According to AMSET without the carriers' screening of phonons (r²SCAN's bands fitted to HSE06's, with spin-orbit coupling), Y$_7$Cu$_3$Te$_{12}$ (P1) has a Fröhlich scattering fraction for electrons in the impurity-free crystal at 900 K of 96 %, a thermoelectric power factor (PF) anisotropy ratio, best/worst axis, with electron doping optimised for the best axis (AMSET, T = 900 K) of 8.5, a peak n-type thermoelectric power factor S²σ at 900 K along the most favorable axis, from AMSET of 21.0 μW/(cm K²), an electron conductivity σ$_n$ at 900 K (10¹⁹ electrons/cm³, AMSET) of 24 S/cm and an AMSET carrier mobility at an n-type doping level of 10¹⁹ cm⁻³ and T = 900 K of 15 cm2/V·s.

According to AMSET without the carriers' screening of phonons (r²SCAN's bands fitted to HSE06's, with spin-orbit coupling), LuCuO3 (Pnma) has a Fröhlich scattering fraction for electrons in the impurity-free crystal at 900 K of 96 %, a thermoelectric power factor (PF) anisotropy ratio, best/worst axis, with electron doping optimised for the best axis (AMSET, T = 900 K) of 11.1, a peak n-type thermoelectric power factor S²σ at 900 K along the most favorable axis, from AMSET of 29.8 μW/(cm K²), an electron conductivity σ$_n$ at 900 K (10¹⁹ electrons/cm³, AMSET) of 4 S/cm and an AMSET carrier mobility at an n-type doping level of 10¹⁹ cm⁻³ and T = 900 K of 3 cm2/V·s.

At the AMSET without the carriers' screening of phonons (r²SCAN's bands fitted to HSE06's, with spin-orbit coupling) level, Zn5SeS4 (I-4m2) shows a Fröhlich scattering fraction for electrons in the impurity-free crystal at 900 K of 96 %, a thermoelectric power factor (PF) anisotropy ratio, best/worst axis, with electron doping optimised for the best axis (AMSET, T = 900 K) of 1.0, a peak n-type thermoelectric power factor S²σ at 900 K along the most favorable axis, from AMSET of 4.7 μW/(cm K²), an electron conductivity σ$_n$ at 900 K (10¹⁹ electrons/cm³, AMSET) of 70 S/cm and an AMSET carrier mobility at an n-type doping level of 10¹⁹ cm⁻³ and T = 900 K of 44 cm2/V·s.

According to AMSET without the carriers' screening of phonons (r²SCAN's bands fitted to HSE06's, with spin-orbit coupling), CaIn2O4 (Fd-3m) has a Fröhlich scattering fraction for electrons in the impurity-free crystal at 900 K of 99 %, a thermoelectric power factor (PF) anisotropy ratio, best/worst axis, with electron doping optimised for the best axis (AMSET, T = 900 K) of 1.0, a peak n-type thermoelectric power factor S²σ at 900 K along the most favorable axis, from AMSET of 2.8 μW/(cm K²), an electron conductivity σ$_n$ at 900 K (10¹⁹ electrons/cm³, AMSET) of 22 S/cm and an AMSET carrier mobility at an n-type doping level of 10¹⁹ cm⁻³ and T = 900 K of 14 cm2/V·s.

According to AMSET without the carriers' screening of phonons (r²SCAN's bands fitted to HSE06's, with spin-orbit coupling), La$_3$GaTe$_6$ (Cmc2$_1$) has a Fröhlich scattering fraction for electrons in the impurity-free crystal at 900 K of 97 %, a thermoelectric power factor (PF) anisotropy ratio, best/worst axis, with electron doping optimised for the best axis (AMSET, T = 900 K) of 6.8, a peak n-type thermoelectric power factor S²σ at 900 K along the most favorable axis, from AMSET of 10.7 μW/(cm K²), an electron conductivity σ$_n$ at 900 K (10¹⁹ electrons/cm³, AMSET) of 9 S/cm and an AMSET carrier mobility at an n-type doping level of 10¹⁹ cm⁻³ and T = 900 K of 6 cm2/V·s.

According to AMSET without the carriers' screening of phonons (r²SCAN's bands fitted to HSE06's, with spin-orbit coupling), BiAsTe$_3$ (P2$_1$/m) has a Fröhlich scattering fraction for electrons in the impurity-free crystal at 900 K of 92 %, a thermoelectric power factor (PF) anisotropy ratio, best/worst axis, with electron doping optimised for the best axis (AMSET, T = 900 K) of 3.8, a peak n-type thermoelectric power factor S²σ at 900 K along the most favorable axis, from AMSET of 20.1 μW/(cm K²), an electron conductivity σ$_n$ at 900 K (10¹⁹ electrons/cm³, AMSET) of 90 S/cm and an AMSET carrier mobility at an n-type doping level of 10¹⁹ cm⁻³ and T = 900 K of 18 cm2/V·s.

At the AMSET without the carriers' screening of phonons (r²SCAN's bands fitted to HSE06's, with spin-orbit coupling) level, Mg$_2$Te$_3$O$_8$ (C2/c) shows a Fröhlich scattering fraction for electrons in the impurity-free crystal at 900 K of 97 %, a thermoelectric power factor (PF) anisotropy ratio, best/worst axis, with electron doping optimised for the best axis (AMSET, T = 900 K) of 5.3, a peak n-type thermoelectric power factor S²σ at 900 K along the most favorable axis, from AMSET of 4.3 μW/(cm K²), an electron conductivity σ$_n$ at 900 K (10¹⁹ electrons/cm³, AMSET) of 1 S/cm and an AMSET carrier mobility at an n-type doping level of 10¹⁹ cm⁻³ and T = 900 K of 1 cm2/V·s.

At the AMSET without the carriers' screening of phonons (r²SCAN's bands fitted to HSE06's, with spin-orbit coupling) level, CdGeO$_3$ (C2/c) shows a Fröhlich scattering fraction for electrons in the impurity-free crystal at 900 K of 99 %, a thermoelectric power factor (PF) anisotropy ratio, best/worst axis, with electron doping optimised for the best axis (AMSET, T = 900 K) of 1.1, a peak n-type thermoelectric power factor S²σ at 900 K along the most favorable axis, from AMSET of 2.7 μW/(cm K²), an electron conductivity σ$_n$ at 900 K (10¹⁹ electrons/cm³, AMSET) of 19 S/cm and an AMSET carrier mobility at an n-type doping level of 10¹⁹ cm⁻³ and T = 900 K of 12 cm2/V·s.

According to AMSET without the carriers' screening of phonons (r²SCAN's bands fitted to HSE06's, with spin-orbit coupling), PbCu2O2 (C2/c) has a Fröhlich scattering fraction for electrons in the impurity-free crystal at 900 K of 98 %, a thermoelectric power factor (PF) anisotropy ratio, best/worst axis, with electron doping optimised for the best axis (AMSET, T = 900 K) of 2.1, a peak n-type thermoelectric power factor S²σ at 900 K along the most favorable axis, from AMSET of 5.9 μW/(cm K²), an electron conductivity σ$_n$ at 900 K (10¹⁹ electrons/cm³, AMSET) of 18 S/cm and an AMSET carrier mobility at an n-type doping level of 10¹⁹ cm⁻³ and T = 900 K of 11 cm2/V·s.

According to AMSET without the carriers' screening of phonons (r²SCAN's bands fitted to HSE06's, with spin-orbit coupling), SrBiO$_2$Cl (Cmcm) has a Fröhlich scattering fraction for electrons in the impurity-free crystal at 900 K of 98 %, a thermoelectric power factor (PF) anisotropy ratio, best/worst axis, with electron doping optimised for the best axis (AMSET, T = 900 K) of 18.9, a peak n-type thermoelectric power factor S²σ at 900 K along the most favorable axis, from AMSET of 10.2 μW/(cm K²), an electron conductivity σ$_n$ at 900 K (10¹⁹ electrons/cm³, AMSET) of 2 S/cm and an AMSET carrier mobility at an n-type doping level of 10¹⁹ cm⁻³ and T = 900 K of 1 cm2/V·s.

According to AMSET without the carriers' screening of phonons (r²SCAN's bands fitted to HSE06's, with spin-orbit coupling), ordered Mg$_{0.5}$Cd$_{0.5}$Te (P$\bar{4}$m2) has a Fröhlich scattering fraction for electrons in the impurity-free crystal at 900 K of 95 %, a thermoelectric power factor (PF) anisotropy ratio, best/worst axis, with electron doping optimised for the best axis (AMSET, T = 900 K) of 1.1, a peak n-type thermoelectric power factor S²σ at 900 K along the most favorable axis, from AMSET of 4.8 μW/(cm K²), an electron conductivity σ$_n$ at 900 K (10¹⁹ electrons/cm³, AMSET) of 89 S/cm and an AMSET carrier mobility at an n-type doping level of 10¹⁹ cm⁻³ and T = 900 K of 55 cm2/V·s.

According to DFT-r2SCAN, MgBeSn$_2$P$_4$ (I$\bar{4}$) (temperature: 900, carriers: electrons, doping: 19) has a Fröhlich scattering fraction for electrons in the impurity-free crystal at 900 K of 88 %, an electron POP scattering rate at 900 K (undoped crystal) of 82.9 per ps, an electron conductivity σ$_n$ at 900 K (10¹⁹ electrons/cm³, AMSET) of 43 S/cm, a conduction-band deformation potential of 1.7 eV and an ion-clamped dielectric constant passed to AMSET of 9.2.

According to AMSET without the carriers' screening of phonons (r²SCAN's bands fitted to HSE06's, with spin-orbit coupling), LiVO$_3$ (R$\bar{3}$) has a Fröhlich scattering fraction for electrons in the impurity-free crystal at 900 K of 96 %, a thermoelectric power factor (PF) anisotropy ratio, best/worst axis, with electron doping optimised for the best axis (AMSET, T = 900 K) of 8.3, a peak n-type thermoelectric power factor S²σ at 900 K along the most favorable axis, from AMSET of 5.1 μW/(cm K²), an electron conductivity σ$_n$ at 900 K (10¹⁹ electrons/cm³, AMSET) of 1 S/cm and an AMSET carrier mobility at an n-type doping level of 10¹⁹ cm⁻³ and T = 900 K of 0.0 cm2/V·s.

According to AMSET without the carriers' screening of phonons (r²SCAN's bands fitted to HSE06's, with spin-orbit coupling), ZnInAsSe (Pmn2$_1$) (temperature: 900, bands: hse06, carriers: electrons, doping: 19) has a Fröhlich scattering fraction for electrons in the impurity-free crystal at 900 K of 94 %, an electron POP scattering rate at 900 K (undoped crystal) of 60.1 per ps and an AMSET-predicted Seebeck coefficient α at 900 K for 10¹⁹ cm⁻³ electron doping of -149 uV/K.

At the AMSET without the carriers' screening of phonons (r²SCAN's bands fitted to HSE06's, with spin-orbit coupling) level, AgScS$_2$ (R3m) shows a Fröhlich scattering fraction for electrons in the impurity-free crystal at 900 K of 91 %, a thermoelectric power factor (PF) anisotropy ratio, best/worst axis, with electron doping optimised for the best axis (AMSET, T = 900 K) of 3.1, a peak n-type thermoelectric power factor S²σ at 900 K along the most favorable axis, from AMSET of 22.9 μW/(cm K²), an electron conductivity σ$_n$ at 900 K (10¹⁹ electrons/cm³, AMSET) of 10 S/cm and an AMSET carrier mobility at an n-type doping level of 10¹⁹ cm⁻³ and T = 900 K of 6 cm2/V·s.

According to AMSET without the carriers' screening of phonons (r²SCAN's bands fitted to HSE06's, with spin-orbit coupling), LiBiPd$_2$O$_4$ (P4/nmm) has a Fröhlich scattering fraction for electrons in the impurity-free crystal at 900 K of 98 %, a thermoelectric power factor (PF) anisotropy ratio, best/worst axis, with electron doping optimised for the best axis (AMSET, T = 900 K) of 1.2, a peak n-type thermoelectric power factor S²σ at 900 K along the most favorable axis, from AMSET of 10.5 μW/(cm K²), an electron conductivity σ$_n$ at 900 K (10¹⁹ electrons/cm³, AMSET) of 17 S/cm and an AMSET carrier mobility at an n-type doping level of 10¹⁹ cm⁻³ and T = 900 K of 10 cm2/V·s.

At the AMSET without the carriers' screening of phonons (r²SCAN's bands fitted to HSE06's, with spin-orbit coupling) level, BaU$_2$O$_7$ (I4$_1$/amd) shows a Fröhlich scattering fraction for electrons in the impurity-free crystal at 900 K of 100 %, a thermoelectric power factor (PF) anisotropy ratio, best/worst axis, with electron doping optimised for the best axis (AMSET, T = 900 K) of 8.5, a peak n-type thermoelectric power factor S²σ at 900 K along the most favorable axis, from AMSET of 0.9 μW/(cm K²), an electron conductivity σ$_n$ at 900 K (10¹⁹ electrons/cm³, AMSET) of 0.00 S/cm and an AMSET carrier mobility at an n-type doping level of 10¹⁹ cm⁻³ and T = 900 K of 0.0 cm2/V·s.

According to AMSET without the carriers' screening of phonons (r²SCAN's bands fitted to HSE06's, with spin-orbit coupling), Ag$_2$CdSnTe$_4$ (I$\bar{4}$) (temperature: 900, bands: hse06, carriers: electrons, doping: 19) has a Fröhlich scattering fraction for electrons in the impurity-free crystal at 900 K of 88 %, an electron POP scattering rate at 900 K (undoped crystal) of 46.8 per ps and an AMSET-predicted Seebeck coefficient α at 900 K for 10¹⁹ cm⁻³ electron doping of -205 uV/K.

According to AMSET without the carriers' screening of phonons (r²SCAN's bands fitted to HSE06's, with spin-orbit coupling), Y3GaO6 (Cmc21) has a Fröhlich scattering fraction for electrons in the impurity-free crystal at 900 K of 99 %, a thermoelectric power factor (PF) anisotropy ratio, best/worst axis, with electron doping optimised for the best axis (AMSET, T = 900 K) of 1.3, a peak n-type thermoelectric power factor S²σ at 900 K along the most favorable axis, from AMSET of 2.1 μW/(cm K²), an electron conductivity σ$_n$ at 900 K (10¹⁹ electrons/cm³, AMSET) of 10 S/cm and an AMSET carrier mobility at an n-type doping level of 10¹⁹ cm⁻³ and T = 900 K of 6 cm2/V·s.

At the AMSET without the carriers' screening of phonons (r²SCAN's bands fitted to HSE06's, with spin-orbit coupling) level, kesterite Ag2ZnGeS4 (I-4) (temperature: 900, bands: hse06, carriers: electrons, doping: 19) shows a Fröhlich scattering fraction for electrons in the impurity-free crystal at 900 K of 91 %, an electron POP scattering rate at 900 K (undoped crystal) of 122.6 per ps and an AMSET-predicted Seebeck coefficient α at 900 K for 10¹⁹ cm⁻³ electron doping of -242 uV/K.

At the AMSET without the carriers' screening of phonons (r²SCAN's bands fitted to HSE06's, with spin-orbit coupling) level, ordered Hg$_{0.25}$Zn$_{0.75}$S (Pmn2$_1$) shows a Fröhlich scattering fraction for electrons in the impurity-free crystal at 900 K of 96 %, a thermoelectric power factor (PF) anisotropy ratio, best/worst axis, with electron doping optimised for the best axis (AMSET, T = 900 K) of 1.3, a peak n-type thermoelectric power factor S²σ at 900 K along the most favorable axis, from AMSET of 4.1 μW/(cm K²), an electron conductivity σ$_n$ at 900 K (10¹⁹ electrons/cm³, AMSET) of 55 S/cm and an AMSET carrier mobility at an n-type doping level of 10¹⁹ cm⁻³ and T = 900 K of 34 cm2/V·s.

According to AMSET without the carriers' screening of phonons (r²SCAN's bands fitted to HSE06's, with spin-orbit coupling), hexagonal YGaO$_3$ (P6$_3$cm) has a Fröhlich scattering fraction for electrons in the impurity-free crystal at 900 K of 99 %, a thermoelectric power factor (PF) anisotropy ratio, best/worst axis, with electron doping optimised for the best axis (AMSET, T = 900 K) of 1.1, a peak n-type thermoelectric power factor S²σ at 900 K along the most favorable axis, from AMSET of 2.6 μW/(cm K²), an electron conductivity σ$_n$ at 900 K (10¹⁹ electrons/cm³, AMSET) of 16 S/cm and an AMSET carrier mobility at an n-type doping level of 10¹⁹ cm⁻³ and T = 900 K of 10 cm2/V·s.

According to AMSET without the carriers' screening of phonons (r²SCAN's bands fitted to HSE06's, with spin-orbit coupling), ordered Mg$_{0.25}$Cd$_{0.25}$Zn$_{0.5}$O (I$\bar{4}$2m) has a Fröhlich scattering fraction for electrons in the impurity-free crystal at 900 K of 92 %, a thermoelectric power factor (PF) anisotropy ratio, best/worst axis, with electron doping optimised for the best axis (AMSET, T = 900 K) of 1.0, a peak n-type thermoelectric power factor S²σ at 900 K along the most favorable axis, from AMSET of 3.4 μW/(cm K²), an electron conductivity σ$_n$ at 900 K (10¹⁹ electrons/cm³, AMSET) of 31 S/cm and an AMSET carrier mobility at an n-type doping level of 10¹⁹ cm⁻³ and T = 900 K of 20 cm2/V·s.

According to AMSET without the carriers' screening of phonons (r²SCAN's bands fitted to HSE06's, with spin-orbit coupling), Rb2HgSnTe4 (rubidium mercury tin telluride) (I-42m) has a Fröhlich scattering fraction for electrons in the impurity-free crystal at 900 K of 98 %, a thermoelectric power factor (PF) anisotropy ratio, best/worst axis, with electron doping optimised for the best axis (AMSET, T = 900 K) of 1.2, a peak n-type thermoelectric power factor S²σ at 900 K along the most favorable axis, from AMSET of 4.7 μW/(cm K²), an electron conductivity σ$_n$ at 900 K (10¹⁹ electrons/cm³, AMSET) of 34 S/cm and an AMSET carrier mobility at an n-type doping level of 10¹⁹ cm⁻³ and T = 900 K of 22 cm2/V·s.

At the AMSET without the carriers' screening of phonons (r²SCAN's bands fitted to HSE06's, with spin-orbit coupling) level, CsAgCl$_4$ (C2/c) shows a Fröhlich scattering fraction for electrons in the impurity-free crystal at 900 K of 96 %, a thermoelectric power factor (PF) anisotropy ratio, best/worst axis, with electron doping optimised for the best axis (AMSET, T = 900 K) of 5.7, a peak n-type thermoelectric power factor S²σ at 900 K along the most favorable axis, from AMSET of 1.5 μW/(cm K²), an electron conductivity σ$_n$ at 900 K (10¹⁹ electrons/cm³, AMSET) of 0.00 S/cm and an AMSET carrier mobility at an n-type doping level of 10¹⁹ cm⁻³ and T = 900 K of 0.0 cm2/V·s.

According to AMSET without the carriers' screening of phonons (r²SCAN's bands fitted to HSE06's, with spin-orbit coupling), dolomite-type MgSn(BO$_3$)$_2$ has a Fröhlich scattering fraction for electrons in the impurity-free crystal at 900 K of 97 %, a thermoelectric power factor (PF) anisotropy ratio, best/worst axis, with electron doping optimised for the best axis (AMSET, T = 900 K) of 6.5, a peak n-type thermoelectric power factor S²σ at 900 K along the most favorable axis, from AMSET of 2.8 μW/(cm K²), an electron conductivity σ$_n$ at 900 K (10¹⁹ electrons/cm³, AMSET) of 5 S/cm and an AMSET carrier mobility at an n-type doping level of 10¹⁹ cm⁻³ and T = 900 K of 3 cm2/V·s.

At the AMSET without the carriers' screening of phonons (r²SCAN's bands fitted to HSE06's, with spin-orbit coupling) level, monoclinic ZrO$_2$ shows a Fröhlich scattering fraction for electrons in the impurity-free crystal at 900 K of 98 %, a thermoelectric power factor (PF) anisotropy ratio, best/worst axis, with electron doping optimised for the best axis (AMSET, T = 900 K) of 2.4, a peak n-type thermoelectric power factor S²σ at 900 K along the most favorable axis, from AMSET of 6.1 μW/(cm K²), an electron conductivity σ$_n$ at 900 K (10¹⁹ electrons/cm³, AMSET) of 2 S/cm and an AMSET carrier mobility at an n-type doping level of 10¹⁹ cm⁻³ and T = 900 K of 1 cm2/V·s.

At the AMSET without the carriers' screening of phonons (r²SCAN's bands fitted to HSE06's, with spin-orbit coupling) level, ZnGaPS (R3m) shows a Fröhlich scattering fraction for electrons in the impurity-free crystal at 900 K of 91 %, a thermoelectric power factor (PF) anisotropy ratio, best/worst axis, with electron doping optimised for the best axis (AMSET, T = 900 K) of 1.3, a peak n-type thermoelectric power factor S²σ at 900 K along the most favorable axis, from AMSET of 44.6 μW/(cm K²), an electron conductivity σ$_n$ at 900 K (10¹⁹ electrons/cm³, AMSET) of 45 S/cm and an AMSET carrier mobility at an n-type doping level of 10¹⁹ cm⁻³ and T = 900 K of 28 cm2/V·s.

At the AMSET without the carriers' screening of phonons (r²SCAN's bands fitted to HSE06's, with spin-orbit coupling) level, ordered Sn$_{0.875}$Si$_{0.125}$O$_2$ (Immm) shows a Fröhlich scattering fraction for electrons in the impurity-free crystal at 900 K of 98 %, a thermoelectric power factor (PF) anisotropy ratio, best/worst axis, with electron doping optimised for the best axis (AMSET, T = 900 K) of 1.2, a peak n-type thermoelectric power factor S²σ at 900 K along the most favorable axis, from AMSET of 2.9 μW/(cm K²), an electron conductivity σ$_n$ at 900 K (10¹⁹ electrons/cm³, AMSET) of 31 S/cm and an AMSET carrier mobility at an n-type doping level of 10¹⁹ cm⁻³ and T = 900 K of 19 cm2/V·s.

At the AMSET without the carriers' screening of phonons (r²SCAN's bands fitted to HSE06's, with spin-orbit coupling) level, Bi$_3$SbO$_7$ (P$\bar{1}$) shows a Fröhlich scattering fraction for electrons in the impurity-free crystal at 900 K of 98 %, a thermoelectric power factor (PF) anisotropy ratio, best/worst axis, with electron doping optimised for the best axis (AMSET, T = 900 K) of 3.4, a peak n-type thermoelectric power factor S²σ at 900 K along the most favorable axis, from AMSET of 3.2 μW/(cm K²), an electron conductivity σ$_n$ at 900 K (10¹⁹ electrons/cm³, AMSET) of 2 S/cm and an AMSET carrier mobility at an n-type doping level of 10¹⁹ cm⁻³ and T = 900 K of 1 cm2/V·s.

At the AMSET without the carriers' screening of phonons (r²SCAN's bands fitted to HSE06's, with spin-orbit coupling) level, TlLaF$_4$ (P4/mmm) shows a Fröhlich scattering fraction for electrons in the impurity-free crystal at 900 K of 94 %, a thermoelectric power factor (PF) anisotropy ratio, best/worst axis, with electron doping optimised for the best axis (AMSET, T = 900 K) of 21.0, a peak n-type thermoelectric power factor S²σ at 900 K along the most favorable axis, from AMSET of 3.7 μW/(cm K²), an electron conductivity σ$_n$ at 900 K (10¹⁹ electrons/cm³, AMSET) of 3 S/cm and an AMSET carrier mobility at an n-type doping level of 10¹⁹ cm⁻³ and T = 900 K of 2 cm2/V·s.

At the AMSET without the carriers' screening of phonons (r²SCAN's bands fitted to HSE06's, with spin-orbit coupling) level, MgGeP2 (I-42d) shows a Fröhlich scattering fraction for electrons in the impurity-free crystal at 900 K of 93 %, a thermoelectric power factor (PF) anisotropy ratio, best/worst axis, with electron doping optimised for the best axis (AMSET, T = 900 K) of 1.2, a peak n-type thermoelectric power factor S²σ at 900 K along the most favorable axis, from AMSET of 40.7 μW/(cm K²), an electron conductivity σ$_n$ at 900 K (10¹⁹ electrons/cm³, AMSET) of 56 S/cm and an AMSET carrier mobility at an n-type doping level of 10¹⁹ cm⁻³ and T = 900 K of 35 cm2/V·s.